Calculated properties

amorphous SiO2 with 4.1 OH per nm², reaction O-H* + Ru(dmpd)2 → O-Ru(dmpd)* + Hdmpd (Ru(dmpd)2 = bis(2,4-dimethylpentadienyl)ruthenium) at a full inhibitor layer of (dimethylamino)trimethylsilane (bound by SiMe3(NMe2) + H* → SiC3H9* + C2H7N; 2.8 per nm²), less one molecule per cell,, 1.45 nm² cell, gas at 10 Pa
functional: transition-state theory on rev-vdW-DF2//r²SCAN+rVV10
remark: not checked against measurements; one patch of a glass that a learned potential made; the slab has a lower form; with estimated vibrations
activation energy for reaction out of the adsorbed state from the Arrhenius equation at 250 °C: 1.40 eV
log10(k/s⁻¹) from the adsorbed state at 250 °C: 0.3
common logarithm of the rate coefficient for the reverse process (per second) at 250 °C: 9.9
decadic logarithm of the reaction probability per incident molecule at 250 °C: -13.1

clean Cu(111) surface, reaction [C2H3O2]* + Hf(NMe2)4 → NMe2* + [C2H3O2]Hf(NMe2)3* (Hf(NMe2)4 = tetrakis(dimethylamido)hafnium) at a full inhibitor layer of acetic acid (bound by AcOH → C2H3O2* + ½ H2; 6.7 per nm²), less one molecule per cell,, lateral cell area 1.48 nm², under 10 Pa of gas
functional: transition-state theory on r²SCAN+rVV10
remark: not checked against measurements; from a constrained structure, not a true saddle; the top may be a constrained point on the way into the layer; with estimated vibrations
activation energy for reaction out of the adsorbed state from the Arrhenius equation at 250 °C: 0.62 eV
log10 of the pre-exponential factor for the reaction from the adsorbed state in s⁻¹ at 250 °C: 9.9
log10(k/s⁻¹) from the adsorbed state at 250 °C: 3.9
common logarithm of the rate coefficient for the reverse process (per second) at 250 °C: 5.8
log10 of the site-normalised forward rate (s⁻¹) at 250 °C, reverse step neglected: -3.6

amorphous Si₃N₄ with 4.3 NH₂ and 4.3 NH per 100 Å² of surface, reaction [C11H19O2]* + RuO4 → [C11H19O2]O2RuO2* at a full inhibitor layer of 2,2,6,6-tetramethyl-3,5-heptanedione (enol) (bound by Hthd + NH2* → C11H19O2* + NH3; 1.7 per nm²), less one molecule per cell,, lateral cell area 1.16 nm², under 10 Pa of gas
functional: transition-state theory on HSE06-D3(BJ)//r²SCAN+rVV10
remark: not checked against measurements; its edge-sharing tetrahedra may be unusually reactive; one patch of a glass that a learned potential made; the reference layer relaxed to a lower form; the slab has a lower form; with estimated vibrations
activation energy for reaction out of the adsorbed state from the Arrhenius equation at 250 °C: 0.40 eV
log10(k/s⁻¹) from the adsorbed state at 250 °C: 8.2
common logarithm of the rate coefficient for the reverse process (per second) at 250 °C: -5.3
log10 of the site-normalised forward rate (s⁻¹) at 250 °C, reverse step neglected: 2.8

amorphous Al₂O₃ surface with an OH density of 7.2 nm⁻², reaction O-H* + MoF6 → O-MoF5* + HF at a full inhibitor layer of bis(dimethylamino)dimethylsilane (bound by SiMe2(NMe2)2 + H* → SiC4H12N* + C2H7N; 1.8 per nm²), less one molecule per cell,, lateral cell area 1.11 nm², under 10 Pa of gas
functional: transition-state theory on rev-vdW-DF2//r²SCAN+rVV10
remark: not checked against measurements; one patch of a glass that a learned potential made; the slab has a lower form; with estimated vibrations
activation energy for reaction out of the adsorbed state from the Arrhenius equation at 400 °C: 0.50 eV
log10(k/s⁻¹) from the adsorbed state at 400 °C: 9.5
common logarithm of the rate coefficient for the reverse process (per second) at 400 °C: 5.2
decadic logarithm of the reaction probability per incident molecule at 400 °C: -2.5

clean W(110) surface, reaction Hf(NMe2)4 → C8H23HfN4* + H* (by C-H scission; Hf(NMe2)4 = tetrakis(dimethylamido)hafnium) at a full inhibitor layer of HCOOH (bound by HCOOH → CHO2* + ½ H2; 7.4 per nm²), less one molecule per cell,, lateral cell area 1.48 nm², under 10 Pa of gas
functional: transition-state theory on r²SCAN+rVV10
remark: not checked against measurements; with estimated vibrations
activation energy for reaction out of the adsorbed state from the Arrhenius equation at 250 °C: 0.87 eV
log10 of the pre-exponential factor for the reaction from the adsorbed state in s⁻¹ at 250 °C: 8.5
log10(k/s⁻¹) from the adsorbed state at 250 °C: 0.2
common logarithm of the rate coefficient for the reverse process (per second) at 250 °C: 10.4
decadic logarithm of the reaction probability per incident molecule at 250 °C: -10.9

amorphous HfO₂ surface with an OH density of 6.7 nm⁻², reaction O-H* + HfCp(NMe2)3 → O-Hf(C5H5)(NMe2)2* + HNMe2 (HfCp(NMe2)3 = (cyclopentadienyl)tris(dimethylamido)hafnium) at a full inhibitor layer of iodoethane (bound by EtI → C2H5* + I*; 1.7 per nm²), lateral cell area 1.19 nm², under 10 Pa of gas
functional: transition-state theory on rev-vdW-DF2//r²SCAN+rVV10
remark: not checked against measurements; from a constrained structure, not a true saddle; one patch of a glass that a learned potential made; with estimated vibrations
activation energy for reaction out of the adsorbed state from the Arrhenius equation at 250 °C: 0.78 eV
log10(k/s⁻¹) from the adsorbed state at 250 °C: 0.6
decadic logarithm of the reaction probability per incident molecule at 250 °C: -10.6

clean Ru(0001) surface, reaction [C5H6O2]H* + Hf(OtBu)4 → [C5H6O2]Hf(OtBu)3* + tBuOH (Hf(OtBu)4 = tetrakis(tert-butoxo)hafnium) at a full inhibitor layer of acetylacetone (enol) (bound by Hacac → C5H7O2* + ½ H2; 2.5 per nm²), lateral cell area 1.57 nm², under 10 Pa of gas
functional: transition-state theory on rev-vdW-DF2//r²SCAN+rVV10
remark: not checked against measurements; with estimated vibrations
activation energy for reaction out of the adsorbed state from the Arrhenius equation at 250 °C: 0.89 eV
log10(k/s⁻¹) from the adsorbed state at 250 °C: 3.2
common logarithm of the rate coefficient for the reverse process (per second) at 250 °C: 8.2
k_B T² d ln k_des/dT for the gaseous product at 250 °C: 0.91 eV
log10[k_des(product) (s⁻¹)] at 250 °C: 5.6
decadic logarithm of the reaction probability per incident molecule at 250 °C: -11.8